Computed values

Task: estimate the rev-vdW-DF2//r²SCAN+rVV10 result for the reaction O-H* + Ru(C6H6)(chd) → O-Ru(C6H6)(chd·H)* (Ru(C6H6)(chd) = (benzene)(1,3-cyclohexadiene)ruthenium) on β-Si3N4(0001) slab carrying 6.0 OH and 6.0 NH surface groups per nm² (cell footprint 1.50 nm²) (remark: not checked against measurements; the slab has a lower form).
Answer: reaction energy from the separated reactants to the adsorbed products -0.02 eV

Q: What does rev-vdW-DF2//r²SCAN+rVV10 give for the reaction O-H* + Mo(PhEt)2 → O-Mo(PhEt)(PhEt·H)* (Mo(PhEt)2 = bis(ethylbenzene)molybdenum) on dried amorphous SiO2, with strained, exposed Si and 1.4 free OH per nm² (1.45 nm² cell) (remark: not checked against measurements; one patch of a glass that a learned potential made; the slab has a lower form)?
A: The reaction energy from the separated reactants to the adsorbed products is -0.44 eV.

Task: estimate the optB88-vdW//r²SCAN+rVV10 result for the reaction N-H* + MoO2Cl2 → N-MoO2Cl* + HCl on aminated monoclinic HfO2(001), with 3.8 bridging NH2 and 3.8 bridging OH per nm² (1.06 nm² cell) (remark: not checked against measurements; the slab has a lower form).
Answer: reaction energy from the separated reactants to the adsorbed products -1.01 eV, energy of the separated products relative to the separated reactants -0.42 eV and desorption energy E_des of the gas-phase product 0.59 eV

Q: What does optB88-vdW//r²SCAN+rVV10 give for the reaction PH2(tBu) → PH(tBu)* + H* (PH2(tBu) = (tert-butyl)phosphine) on Si0.5Ge0.5(100)-(2×1) slab with one Cl adsorbed on each atom of the surface dimers (cell footprint 1.22 nm²) (remark: not checked against measurements; one random arrangement of the alloy)?
A: The reaction energy from the separated reactants to the adsorbed products is 0.15 eV.

Task: estimate the HSE06-D3(BJ)//r²SCAN+rVV10 result for the reaction Mo(PhEt)2 → Mo(PhEt)* + PhEt (Mo(PhEt)2 = bis(ethylbenzene)molybdenum) on native cobalt oxide, modelled as wurtzite CoO(0001) with 5.7 bridging OH/nm² (cell footprint 1.40 nm²) (remark: not checked against measurements).
Answer: reaction energy from the separated reactants to the adsorbed products -0.62 eV, energy of the separated products relative to the separated reactants 0.22 eV and desorption energy E_des of the gas-phase product 0.84 eV

Q: What does rev-vdW-DF2//r²SCAN+rVV10 give for the reaction HfCl4 → HfCl3* + Cl* at a full inhibitor layer of (dimethylamino)trimethylsilane (bound by SiMe3(NMe2) → SiMe3(NMe2)*; 0.9 per nm²) on Al2O3 (amorphous, 7.2 surface F per nm²) (cell footprint 1.11 nm²) (remark: not checked against measurements; one patch of a glass that a learned potential made; the slab has a lower form)?
A: The reaction energy from the separated reactants to the adsorbed products is -1.11 eV.

Q: What does rev-vdW-DF2//r²SCAN+rVV10 give for the reaction HfCpCl3 → Hf(C5H5)Cl2* + Cl* (HfCpCl3 = trichloro(cyclopentadienyl)hafnium) on clean c-TaN(100), distorted (cell footprint 1.54 nm²) (remark: not checked against measurements; a structure isn't fully relaxed; its electronic state is in doubt; the ideal slab's distortion is peculiar to this cell)?
A: The reaction energy before product desorption, relative to the separated reactants, with the surface annealed is -2.98 eV.

Task: estimate the r²SCAN+rVV10 result for the reaction O-H* + Mo(NtBu)2(NMe2)2 → O-Mo(NtBu)2(NMe2)* + HNMe2 (with further changes of bonds; Mo(NtBu)2(NMe2)2 = bis(tert-butylimido)bis(dimethylamido)molybdenum) on TiN(111) surface with a full O monolayer at bulk-continuation N sites, one in three O present as O-H (cell footprint 1.62 nm²) (remark: not checked against measurements; a structure isn't fully relaxed; other bonds change too).
Answer: reaction energy from the separated reactants to the adsorbed products -2.66 eV and desorption energy E_des of the gas-phase product 0.63 eV